Computed values

We ran DD-r2SCANH with spin-orbit coupling on orthorhombic BeGa2O4 (Pnma, no. 62) and found that its difference between the lowest direct and fundamental band gaps (E_dir − Eg) in DD-r2SCANH is 0.00 eV.
When MgHgTe2 (R3m) is calculated with DD-r2SCANH with spin-orbit coupling, the difference between the lowest direct and fundamental band gaps (E_dir − Eg) in DD-r2SCANH is 0.00 eV.
We ran DD-r2SCANH with spin-orbit coupling on Li3CdSbO5 (P-1) and found that its difference between the lowest direct and fundamental band gaps (E_dir − Eg) in DD-r2SCANH is 0.00 eV.
When CuSi2P3 (Cc) is calculated with DD-r2SCANH with spin-orbit coupling, the difference between the lowest direct and fundamental band gaps (E_dir − Eg) in DD-r2SCANH is 0.00 eV.
We ran DD-r2SCANH with spin-orbit coupling on cubic sodium molybdate (Fd-3m, no. 227) and found that its difference between the lowest direct and fundamental band gaps (E_dir − Eg) in DD-r2SCANH is 0.01 eV.
We ran DD-r2SCANH on cristobalite-like boron phosphate and found that its difference between the lowest direct and fundamental band gaps (E_dir − Eg) in DD-r2SCANH is 0.34 eV.
We ran DD-r2SCANH with spin-orbit coupling on orthorhombic strontium hafnate (Pnma, no. 62) and found that its difference between the lowest direct and fundamental band gaps (E_dir − Eg) in DD-r2SCANH is 0.00 eV.
We ran DD-r2SCANH with spin-orbit coupling on orthorhombic Tl2TiO5 (Pnma, no. 62) and found that its difference between the lowest direct and fundamental band gaps (E_dir − Eg) in DD-r2SCANH is 0.00 eV.
When monoclinic BaYCuSe3 (P21/m, no. 11) is calculated with DD-r2SCANH with spin-orbit coupling, the difference between the lowest direct and fundamental band gaps (E_dir − Eg) in DD-r2SCANH is 0.00 eV.
We ran DD-r2SCANH with spin-orbit coupling on rhombohedral ScAsO3 (R-3, no. 148) and found that its difference between the lowest direct and fundamental band gaps (E_dir − Eg) in DD-r2SCANH is 0.73 eV.
We ran DD-r2SCANH with spin-orbit coupling on hexagonal LiBa2BiSe (P63/mmc, no. 194) and found that its difference between the lowest direct and fundamental band gaps (E_dir − Eg) in DD-r2SCANH is 0.69 eV.
We ran DD-r2SCANH with spin-orbit coupling on trigonal AlGeTe (P-3m1, no. 164) and found that its difference between the lowest direct and fundamental band gaps (E_dir − Eg) in DD-r2SCANH is 0.21 eV.
We ran DD-r2SCANH with spin-orbit coupling on kesterite copper zinc germanium sulfide and found that its difference between the lowest direct and fundamental band gaps (E_dir − Eg) in DD-r2SCANH is 0.00 eV.
We ran DD-r2SCANH with spin-orbit coupling on tetragonal In4Al5As9 (I-4m2, no. 119) and found that its difference between the lowest direct and fundamental band gaps (E_dir − Eg) in DD-r2SCANH is 0.00 eV.
We ran DD-r2SCANH with spin-orbit coupling on orthorhombic Sc2MoN4 (Pnma, no. 62) and found that its difference between the lowest direct and fundamental band gaps (E_dir − Eg) in DD-r2SCANH is 0.00 eV.
We ran DD-r2SCANH on cubic LiAlC (F-43m, no. 216) and found that its difference between the lowest direct and fundamental band gaps (E_dir − Eg) in DD-r2SCANH is 2.84 eV.
We ran DD-r2SCANH with spin-orbit coupling on rhombohedral MgSc2Te4 (R-3m, no. 166) and found that its difference between the lowest direct and fundamental band gaps (E_dir − Eg) in DD-r2SCANH is 0.62 eV.
We ran DD-r2SCANH on karrooite (magnesium dititanate) (Cmcm, no. 63) and found that its difference between the lowest direct and fundamental band gaps (E_dir − Eg) in DD-r2SCANH is 0.05 eV.
When monoclinic Ag2HgGeS4 (Pc, no. 7) is calculated with DD-r2SCANH with spin-orbit coupling, the difference between the lowest direct and fundamental band gaps (E_dir − Eg) in DD-r2SCANH is 0.00 eV.
When (CO2)(TeF6) (R-3) is calculated with DD-r2SCANH with spin-orbit coupling, the difference between the lowest direct and fundamental band gaps (E_dir − Eg) in DD-r2SCANH is 0.03 eV.
We ran DD-r2SCANH with spin-orbit coupling on monoclinic Cs2GaTaSe4S (C2, no. 5) and found that its difference between the lowest direct and fundamental band gaps (E_dir − Eg) in DD-r2SCANH is 0.00 eV.
We ran DD-r2SCANH with spin-orbit coupling on K3Bi2SbSe6 (C2/m) and found that its difference between the lowest direct and fundamental band gaps (E_dir − Eg) in DD-r2SCANH is 0.08 eV.
We ran DD-r2SCANH on orthorhombic PNF2 (Cmc21, no. 36) and found that its difference between the lowest direct and fundamental band gaps (E_dir − Eg) in DD-r2SCANH is 0.00 eV.
When monoclinic RbGaH3 (P21/c, no. 14) is calculated with DD-r2SCANH with spin-orbit coupling, the difference between the lowest direct and fundamental band gaps (E_dir − Eg) in DD-r2SCANH is 0.12 eV.
When triclinic Zn2Sn3Ta2O13 (P-1, no. 2) is calculated with DD-r2SCANH with spin-orbit coupling, the difference between the lowest direct and fundamental band gaps (E_dir − Eg) in DD-r2SCANH is 0.01 eV.
When orthorhombic LuHf2ZrN5 (Cmcm, no. 63) is calculated with DD-r2SCANH with spin-orbit coupling, the difference between the lowest direct and fundamental band gaps (E_dir − Eg) in DD-r2SCANH is 0.26 eV.
When Mg3BN3 (P63/mmc) is calculated with DD-r2SCANH, the difference between the lowest direct and fundamental band gaps (E_dir − Eg) in DD-r2SCANH is 0.00 eV.
We ran DD-r2SCANH with spin-orbit coupling on monoclinic AgAuSc2O4 (P2/m, no. 10) and found that its difference between the lowest direct and fundamental band gaps (E_dir − Eg) in DD-r2SCANH is 0.03 eV.
When ZnSO4 (Pna21) is calculated with DD-r2SCANH with spin-orbit coupling, the difference between the lowest direct and fundamental band gaps (E_dir − Eg) in DD-r2SCANH is 0.00 eV.
We ran DD-r2SCANH with spin-orbit coupling on Nb3V5O20 (P4) and found that its difference between the lowest direct and fundamental band gaps (E_dir − Eg) in DD-r2SCANH is 0.03 eV.
When trigonal molybdenum sulfide selenide (P3m1, no. 156) is calculated with DD-r2SCANH with spin-orbit coupling, the difference between the lowest direct and fundamental band gaps (E_dir − Eg) in DD-r2SCANH is 0.53 eV.
When monoclinic Ca4H5(NH)(NH2) (C2/m, no. 12) is calculated with DD-r2SCANH, the difference between the lowest direct and fundamental band gaps (E_dir − Eg) in DD-r2SCANH is 0.24 eV.